Na3BN2 (P21/c, #14) was studied in DFT-r2SCAN, where its vibrational Helmholtz free energy at 50 K equals 71 meV atom⁻¹, its vibrational Helmholtz free energy at 100 K equals 70 meV atom⁻¹, its vibrational Helmholtz free energy at 200 K equals 59 meV atom⁻¹, its vibrational Helmholtz free energy at 298 K equals 40 meV atom⁻¹, its vibrational Helmholtz free energy at 600 K equals -54 meV atom⁻¹ and its vibrational Helmholtz free energy at 1000 K equals -232 meV atom⁻¹.
Within r²SCAN+U+rVV10, TiBr2 (titanium dibromide) (P-3m1, #164) is found to have a vibrational Helmholtz free energy at 50 K of 25 meV atom⁻¹, a vibrational Helmholtz free energy at 100 K of 20 meV atom⁻¹, a vibrational Helmholtz free energy at 200 K of -4 meV atom⁻¹, a vibrational Helmholtz free energy at 298 K of -38 meV atom⁻¹, a vibrational Helmholtz free energy at 600 K of -188 meV atom⁻¹ and a vibrational Helmholtz free energy at 1000 K of -447 meV atom⁻¹.
CuSb2Xe4F20 (I-4) was studied in r²SCAN+rVV10, where its vibrational Helmholtz free energy at 50 K equals 47 meV atom⁻¹, its vibrational Helmholtz free energy at 100 K equals 42 meV atom⁻¹, its vibrational Helmholtz free energy at 200 K equals 23 meV atom⁻¹, its vibrational Helmholtz free energy at 298 K equals -5 meV atom⁻¹, its vibrational Helmholtz free energy at 600 K equals -129 meV atom⁻¹ and its vibrational Helmholtz free energy at 1000 K equals -352 meV atom⁻¹.
Within DFT-r2SCAN, BaSb2B2O7 (R32, #155) is found to have a vibrational Helmholtz free energy at 50 K of 83 meV atom⁻¹, a vibrational Helmholtz free energy at 100 K of 81 meV atom⁻¹, a vibrational Helmholtz free energy at 200 K of 70 meV atom⁻¹, a vibrational Helmholtz free energy at 298 K of 53 meV atom⁻¹, a vibrational Helmholtz free energy at 600 K of -31 meV atom⁻¹ and a vibrational Helmholtz free energy at 1000 K of -196 meV atom⁻¹.
Within DFT-r2SCAN, hR3-calcium disilicide is found to have a vibrational Helmholtz free energy at 50 K of 46 meV atom⁻¹, a vibrational Helmholtz free energy at 100 K of 45 meV atom⁻¹, a vibrational Helmholtz free energy at 200 K of 33 meV atom⁻¹, a vibrational Helmholtz free energy at 298 K of 12 meV atom⁻¹, a vibrational Helmholtz free energy at 600 K of -92 meV atom⁻¹ and a vibrational Helmholtz free energy at 1000 K of -288 meV atom⁻¹.
Within r²SCAN+rVV10, Sc5Sb4Te (I4/m, #87) is found to have a vibrational Helmholtz free energy at 50 K of 28 meV atom⁻¹, a vibrational Helmholtz free energy at 100 K of 23 meV atom⁻¹, a vibrational Helmholtz free energy at 200 K of 3 meV atom⁻¹, a vibrational Helmholtz free energy at 298 K of -29 meV atom⁻¹, a vibrational Helmholtz free energy at 600 K of -170 meV atom⁻¹ and a vibrational Helmholtz free energy at 1000 K of -416 meV atom⁻¹.
Within DFT-r2SCAN, MnAlGe (manganese aluminum germanide) (Pnma, #62) is found to have a vibrational Helmholtz free energy at 50 K of 36 meV atom⁻¹, a vibrational Helmholtz free energy at 100 K of 33 meV atom⁻¹, a vibrational Helmholtz free energy at 200 K of 18 meV atom⁻¹, a vibrational Helmholtz free energy at 298 K of -8 meV atom⁻¹, a vibrational Helmholtz free energy at 600 K of -130 meV atom⁻¹ and a vibrational Helmholtz free energy at 1000 K of -350 meV atom⁻¹.
Tl2Cu2NpS4 (C2/m, #12) was studied in DFT-r2SCAN, where its vibrational Helmholtz free energy at 50 K equals 25 meV atom⁻¹, its vibrational Helmholtz free energy at 100 K equals 18 meV atom⁻¹, its vibrational Helmholtz free energy at 200 K equals -9 meV atom⁻¹, its vibrational Helmholtz free energy at 298 K equals -46 meV atom⁻¹, its vibrational Helmholtz free energy at 600 K equals -205 meV atom⁻¹ and its vibrational Helmholtz free energy at 1000 K equals -475 meV atom⁻¹.
Within DFT-r2SCAN, NaCN2H (sodium hydrogen cyanamide) (Pbcm, #57) is found to have a vibrational Helmholtz free energy at 50 K of 137 meV atom⁻¹, a vibrational Helmholtz free energy at 100 K of 135 meV atom⁻¹, a vibrational Helmholtz free energy at 200 K of 125 meV atom⁻¹, a vibrational Helmholtz free energy at 298 K of 109 meV atom⁻¹, a vibrational Helmholtz free energy at 600 K of 30 meV atom⁻¹ and a vibrational Helmholtz free energy at 1000 K of -122 meV atom⁻¹.
Ni7PtSi8 (P-1) was studied in DFT-r2SCAN, where its vibrational Helmholtz free energy at 50 K equals 47 meV atom⁻¹, its vibrational Helmholtz free energy at 100 K equals 45 meV atom⁻¹, its vibrational Helmholtz free energy at 200 K equals 34 meV atom⁻¹, its vibrational Helmholtz free energy at 298 K equals 14 meV atom⁻¹, its vibrational Helmholtz free energy at 600 K equals -88 meV atom⁻¹ and its vibrational Helmholtz free energy at 1000 K equals -282 meV atom⁻¹.
BaIn2Se4 (I422, #97) was studied in r²SCAN+rVV10, where its vibrational Helmholtz free energy at 50 K equals 21 meV atom⁻¹, its vibrational Helmholtz free energy at 100 K equals 14 meV atom⁻¹, its vibrational Helmholtz free energy at 200 K equals -13 meV atom⁻¹, its vibrational Helmholtz free energy at 298 K equals -52 meV atom⁻¹, its vibrational Helmholtz free energy at 600 K equals -215 meV atom⁻¹ and its vibrational Helmholtz free energy at 1000 K equals -492 meV atom⁻¹.
ScInF6 (R-3, #148) was studied in DFT-r2SCAN, where its vibrational Helmholtz free energy at 50 K equals 50 meV atom⁻¹, its vibrational Helmholtz free energy at 100 K equals 48 meV atom⁻¹, its vibrational Helmholtz free energy at 200 K equals 34 meV atom⁻¹, its vibrational Helmholtz free energy at 298 K equals 12 meV atom⁻¹, its vibrational Helmholtz free energy at 600 K equals -95 meV atom⁻¹ and its vibrational Helmholtz free energy at 1000 K equals -295 meV atom⁻¹.